G0W0@ωB97X-D3(BJ)//ωB97X-D3(BJ) run on gaseous TaCl4(NHMe), name: tetrachloro(methylamido)tantalum (remark: not checked against measurements) finished: binding energy of occupied level 13 (counted from the highest, with levels of like energy grouped) = 15.6 eV, binding energy of occupied level 14 (counted from the highest, with levels of like energy grouped) = 15.8 eV, binding energy of occupied level 15 (counted from the highest, with levels of like energy grouped) = 17.2 eV, binding energy of occupied level 16 (counted from the highest, with levels of like energy grouped) = 22.5 eV, binding energy of occupied level 17 (counted from the highest, with levels of like energy grouped) = 24.6 eV, binding energy of occupied level 18 (counted from the highest, with levels of like energy grouped) = 25.2 eV
G0W0@ωB97X-D3(BJ)//ωB97X-D3(BJ) run on gaseous Mo(allyl)(CO), name: (allyl)(carbonyl)molybdenum (remark: not checked against measurements; a ground state's spin is unsure) finished: binding energy of occupied level 13 (counted from the highest, with levels of like energy grouped) = 17.0 eV, binding energy of occupied level 14 (counted from the highest, with levels of like energy grouped) = 18.5 eV, binding energy of occupied level 15 (counted from the highest, with levels of like energy grouped) = 21.3 eV, binding energy of occupied level 16 (counted from the highest, with levels of like energy grouped) = 24.7 eV, binding energy of occupied level 17 (counted from the highest, with levels of like energy grouped) = 32.1 eV
G0W0@ωB97X-D3(BJ)//ωB97X-D3(BJ) run on gaseous TaEtCl2, name: dichloro(ethyl)tantalum (remark: not checked against measurements; a ground state's spin is unsure) finished: binding energy of occupied level 13 (counted from the highest, with levels of like energy grouped) = 20.2 eV, binding energy of occupied level 14 (counted from the highest, with levels of like energy grouped) = 24.0 eV, binding energy of occupied level 15 (counted from the highest, with levels of like energy grouped) = 24.8 eV
G0W0@ωB97X-D3(BJ)//ωB97X-D3(BJ) run on gaseous MoCl4(OH), name: tetrachloro(hydroxo)molybdenum (remark: not checked against measurements) finished: binding energy of occupied level 13 (counted from the highest, with levels of like energy grouped) = 15.0 eV, binding energy of occupied level 14 (counted from the highest, with levels of like energy grouped) = 15.1 eV, binding energy of occupied level 15 (counted from the highest, with levels of like energy grouped) = 18.7 eV, binding energy of occupied level 16 (counted from the highest, with levels of like energy grouped) = 24.7 eV, binding energy of occupied level 17 (counted from the highest, with levels of like energy grouped) = 25.5 eV, binding energy of occupied level 18 (counted from the highest, with levels of like energy grouped) = 32.1 eV
G0W0@ωB97X-D3(BJ)//ωB97X-D3(BJ) run on gaseous CClI2, name: chlorodiiodomethyl radical (remark: not checked against measurements) finished: binding energy of occupied level 13 (counted from the highest, with levels of like energy grouped) = 15.0 eV, binding energy of occupied level 14 (counted from the highest, with levels of like energy grouped) = 18.2 eV, binding energy of occupied level 15 (counted from the highest, with levels of like energy grouped) = 18.8 eV, binding energy of occupied level 16 (counted from the highest, with levels of like energy grouped) = 21.9 eV, binding energy of occupied level 17 (counted from the highest, with levels of like energy grouped) = 23.3 eV, binding energy of occupied level 18 (counted from the highest, with levels of like energy grouped) = 27.3 eV
G0W0@ωB97X-D3(BJ)//ωB97X-D3(BJ) run on gaseous NbCl4(NHtBu), name: (tert-butylamido)tetrachloroniobium (remark: not checked against measurements) finished: binding energy of occupied level 13 (counted from the highest, with levels of like energy grouped) = 13.7 eV, binding energy of occupied level 14 (counted from the highest, with levels of like energy grouped) = 14.2 eV, binding energy of occupied level 15 (counted from the highest, with levels of like energy grouped) = 14.7 eV, binding energy of occupied level 16 (counted from the highest, with levels of like energy grouped) = 15.2 eV, binding energy of occupied level 17 (counted from the highest, with levels of like energy grouped) = 16.0 eV, binding energy of occupied level 18 (counted from the highest, with levels of like energy grouped) = 16.4 eV
G0W0@ωB97X-D3(BJ)//ωB97X-D3(BJ) run on gaseous SiH(OEt)3, name: triethoxysilane finished: binding energy of occupied level 13 (counted from the highest, with levels of like energy grouped) = 16.2 eV, binding energy of occupied level 14 (counted from the highest, with levels of like energy grouped) = 16.8 eV, binding energy of occupied level 15 (counted from the highest, with levels of like energy grouped) = 18.1 eV
G0W0@ωB97X-D3(BJ)//ωB97X-D3(BJ) run on gaseous MoCl4(OEt), name: tetrachloro(ethoxo)molybdenum (remark: not checked against measurements) finished: binding energy of occupied level 13 (counted from the highest, with levels of like energy grouped) = 13.9 eV, binding energy of occupied level 14 (counted from the highest, with levels of like energy grouped) = 13.9 eV, binding energy of occupied level 15 (counted from the highest, with levels of like energy grouped) = 14.1 eV, binding energy of occupied level 16 (counted from the highest, with levels of like energy grouped) = 14.2 eV, binding energy of occupied level 17 (counted from the highest, with levels of like energy grouped) = 14.4 eV, binding energy of occupied level 18 (counted from the highest, with levels of like energy grouped) = 14.6 eV
G0W0@ωB97X-D3(BJ)//ωB97X-D3(BJ) run on gaseous Al(NEt2)2, name: bis(diethylamido)aluminium (remark: not checked against measurements) finished: binding energy of occupied level 13 (counted from the highest, with levels of like energy grouped) = 13.9 eV, binding energy of occupied level 14 (counted from the highest, with levels of like energy grouped) = 14.3 eV, binding energy of occupied level 15 (counted from the highest, with levels of like energy grouped) = 14.6 eV, binding energy of occupied level 16 (counted from the highest, with levels of like energy grouped) = 15.5 eV, binding energy of occupied level 17 (counted from the highest, with levels of like energy grouped) = 15.8 eV, binding energy of occupied level 18 (counted from the highest, with levels of like energy grouped) = 16.5 eV
G0W0@ωB97X-D3(BJ)//ωB97X-D3(BJ) run on gaseous CoOI, name: iodooxocobalt (remark: not checked against measurements) finished: binding energy of occupied level 13 (counted from the highest, with levels of like energy grouped) = 16.1 eV, binding energy of occupied level 14 (counted from the highest, with levels of like energy grouped) = 21.1 eV, binding energy of occupied level 15 (counted from the highest, with levels of like energy grouped) = 21.2 eV, binding energy of occupied level 16 (counted from the highest, with levels of like energy grouped) = 27.7 eV, binding energy of occupied level 17 (counted from the highest, with levels of like energy grouped) = 30.1 eV
G0W0@ωB97X-D3(BJ)//ωB97X-D3(BJ) run on gaseous Ti(NMe2)3, name: tris(dimethylamido)titanium (remark: not checked against measurements) finished: binding energy of occupied level 13 (counted from the highest, with levels of like energy grouped) = 22.6 eV, binding energy of occupied level 14 (counted from the highest, with levels of like energy grouped) = 26.8 eV
G0W0@ωB97X-D3(BJ)//ωB97X-D3(BJ) run on gaseous SeCl(NHtBu), name: (tert-butylamido)chloroselenium finished: binding energy of occupied level 13 (counted from the highest, with levels of like energy grouped) = 16.6 eV, binding energy of occupied level 14 (counted from the highest, with levels of like energy grouped) = 18.8 eV
G0W0@ωB97X-D3(BJ)//ωB97X-D3(BJ) run on gaseous SiF3(Me-amd), name: (N,N'-dimethylacetamidinato)trifluorosilane finished: binding energy of occupied level 13 (counted from the highest, with levels of like energy grouped) = 15.9 eV, binding energy of occupied level 14 (counted from the highest, with levels of like energy grouped) = 16.3 eV, binding energy of occupied level 15 (counted from the highest, with levels of like energy grouped) = 16.7 eV, binding energy of occupied level 16 (counted from the highest, with levels of like energy grouped) = 16.8 eV, binding energy of occupied level 17 (counted from the highest, with levels of like energy grouped) = 17.6 eV, binding energy of occupied level 18 (counted from the highest, with levels of like energy grouped) = 17.6 eV
G0W0@ωB97X-D3(BJ)//ωB97X-D3(BJ) run on gaseous RuH(CO)3, name: tricarbonylhydridoruthenium (remark: not checked against measurements) finished: binding energy of occupied level 13 (counted from the highest, with levels of like energy grouped) = 19.3 eV, binding energy of occupied level 14 (counted from the highest, with levels of like energy grouped) = 35.2 eV
G0W0@ωB97X-D3(BJ)//ωB97X-D3(BJ) run on gaseous Ti(CF3)(OMe)3, name: trimethoxo(trifluoromethyl)titanium (remark: not checked against measurements) finished: binding energy of occupied level 13 (counted from the highest, with levels of like energy grouped) = 22.3 eV, binding energy of occupied level 14 (counted from the highest, with levels of like energy grouped) = 30.6 eV, binding energy of occupied level 15 (counted from the highest, with levels of like energy grouped) = 36.7 eV, binding energy of occupied level 16 (counted from the highest, with levels of like energy grouped) = 39.1 eV
G0W0@ωB97X-D3(BJ)//ωB97X-D3(BJ) run on gaseous InMe(OEt), name: ethoxo(methyl)indium (remark: not checked against measurements) finished: binding energy of occupied level 13 (counted from the highest, with levels of like energy grouped) = 15.7 eV, binding energy of occupied level 14 (counted from the highest, with levels of like energy grouped) = 19.6 eV, binding energy of occupied level 15 (counted from the highest, with levels of like energy grouped) = 21.8 eV, binding energy of occupied level 16 (counted from the highest, with levels of like energy grouped) = 23.2 eV, binding energy of occupied level 17 (counted from the highest, with levels of like energy grouped) = 23.3 eV, binding energy of occupied level 18 (counted from the highest, with levels of like energy grouped) = 24.2 eV
G0W0@ωB97X-D3(BJ)//ωB97X-D3(BJ) run on gaseous PtCl3, name: platinum trichloride (remark: not checked against measurements) finished: binding energy of occupied level 13 (counted from the highest, with levels of like energy grouped) = 13.5 eV, binding energy of occupied level 14 (counted from the highest, with levels of like energy grouped) = 14.6 eV, binding energy of occupied level 15 (counted from the highest, with levels of like energy grouped) = 14.6 eV, binding energy of occupied level 16 (counted from the highest, with levels of like energy grouped) = 15.0 eV, binding energy of occupied level 17 (counted from the highest, with levels of like energy grouped) = 15.8 eV, binding energy of occupied level 18 (counted from the highest, with levels of like energy grouped) = 25.2 eV
G0W0@ωB97X-D3(BJ)//ωB97X-D3(BJ) run on gaseous WFCl2, name: dichlorofluorotungsten (remark: not checked against measurements) finished: binding energy of occupied level 13 (counted from the highest, with levels of like energy grouped) = 25.1 eV, binding energy of occupied level 14 (counted from the highest, with levels of like energy grouped) = 36.3 eV
G0W0@ωB97X-D3(BJ)//ωB97X-D3(BJ) run on gaseous RuO2I, name: iododioxoruthenium (remark: not checked against measurements) finished: binding energy of occupied level 13 (counted from the highest, with levels of like energy grouped) = 16.0 eV, binding energy of occupied level 14 (counted from the highest, with levels of like energy grouped) = 16.3 eV, binding energy of occupied level 15 (counted from the highest, with levels of like energy grouped) = 21.8 eV, binding energy of occupied level 16 (counted from the highest, with levels of like energy grouped) = 29.0 eV, binding energy of occupied level 17 (counted from the highest, with levels of like energy grouped) = 29.9 eV
G0W0@ωB97X-D3(BJ)//ωB97X-D3(BJ) run on gaseous Sn(NEtMe)3, name: tris(ethylmethylamido)tin (remark: not checked against measurements) finished: binding energy of occupied level 13 (counted from the highest, with levels of like energy grouped) = 13.4 eV, binding energy of occupied level 14 (counted from the highest, with levels of like energy grouped) = 13.7 eV, binding energy of occupied level 15 (counted from the highest, with levels of like energy grouped) = 14.1 eV, binding energy of occupied level 16 (counted from the highest, with levels of like energy grouped) = 14.5 eV, binding energy of occupied level 17 (counted from the highest, with levels of like energy grouped) = 15.0 eV, binding energy of occupied level 18 (counted from the highest, with levels of like energy grouped) = 15.4 eV
G0W0@ωB97X-D3(BJ)//ωB97X-D3(BJ) run on gaseous Mn(iPr-amd)2, name: bis(N,N'-diisopropylacetamidinato)manganese (remark: not checked against measurements) finished: binding energy of occupied level 13 (counted from the highest, with levels of like energy grouped) = 10.8 eV, binding energy of occupied level 14 (counted from the highest, with levels of like energy grouped) = 10.9 eV, binding energy of occupied level 15 (counted from the highest, with levels of like energy grouped) = 11.5 eV, binding energy of occupied level 16 (counted from the highest, with levels of like energy grouped) = 11.8 eV, binding energy of occupied level 17 (counted from the highest, with levels of like energy grouped) = 12.0 eV, binding energy of occupied level 18 (counted from the highest, with levels of like energy grouped) = 12.2 eV
G0W0@ωB97X-D3(BJ)//ωB97X-D3(BJ) run on gaseous WOI2, name: diiodooxotungsten (remark: not checked against measurements) finished: binding energy of occupied level 13 (counted from the highest, with levels of like energy grouped) = 13.9 eV, binding energy of occupied level 14 (counted from the highest, with levels of like energy grouped) = 14.1 eV, binding energy of occupied level 15 (counted from the highest, with levels of like energy grouped) = 21.3 eV, binding energy of occupied level 16 (counted from the highest, with levels of like energy grouped) = 28.8 eV
G0W0@ωB97X-D3(BJ)//ωB97X-D3(BJ) run on gaseous IrH(PF3)2, name: hydridobis(trifluorophosphine)iridium (remark: not checked against measurements) finished: binding energy of occupied level 13 (counted from the highest, with levels of like energy grouped) = 22.6 eV, binding energy of occupied level 14 (counted from the highest, with levels of like energy grouped) = 38.3 eV, binding energy of occupied level 15 (counted from the highest, with levels of like energy grouped) = 39.8 eV
G0W0@ωB97X-D3(BJ)//ωB97X-D3(BJ) run on gaseous As(OMe)3, name: trimethoxyarsine (remark: not checked against measurements) finished: binding energy of occupied level 13 (counted from the highest, with levels of like energy grouped) = 22.2 eV, binding energy of occupied level 14 (counted from the highest, with levels of like energy grouped) = 23.0 eV, binding energy of occupied level 15 (counted from the highest, with levels of like energy grouped) = 30.6 eV, binding energy of occupied level 16 (counted from the highest, with levels of like energy grouped) = 31.7 eV